DFT results

the reaction CNH* → NH* + C* on Mo(110)
functional: r²SCAN+rVV10//rev-vdW-DF2
remark: the same calculation in rev-vdW-DF2 missed its lab check
activation barrier from the adsorbed reactant: 0.99 eV

H-transfer step from adsorbed CH$_3$CHCHCH$_2$ to the Ru(0001) surface, CH$_3$CHCHCH$_2$* → CH$_2$CHCHCH$_2$* + H*
functional: optB88-vdW//rev-vdW-DF2
remark: the same calculation in rev-vdW-DF2 missed its lab check
activation barrier from the adsorbed reactant: 0.43 eV

surface reaction MoF$_6$(ad) → MoF$_5$(ad) + F(ad) on the Si termination of tetragonal MoSi$_2$(112) in the presence of preadsorbed Si (16.9 atoms per nm²), in-plane cell area 1.24 nm²
functional: rev-vdW-DF2
remark: this method missed its lab check on clean surfaces' barriers; the layer rearranges into a lower form than its reference; the layer has a lower arrangement that the search missed; the surface itself rearranges; counts from the reactant's rearranged layer; only an estimate, as no saddle converged; further bonds break past the saddle
activation barrier from the adsorbed reactant: 0.08 eV

acac-release step BH$_2$OC(CH$_3$)(CHC(CH$_3$)(O))* ⟶ acac* + BH$_2$* at the Rh(211) surface, acac: acetylacetonate
functional: rev-vdW-DF2
remark: this method missed its lab check
activation barrier from the adsorbed reactant: 0.86 eV
energy of the transition state relative to the gas-phase reactant: -1.73 eV

breakdown of CF$_3$C(O)$_2$CHC(CF$_3$)O already adsorbed on iridium (211) into CHC(CF$_3$)O* and CF$_3$C(O)O*
functional: rev-vdW-DF2
remark: this method missed its lab check
activation barrier from the adsorbed reactant: 0.42 eV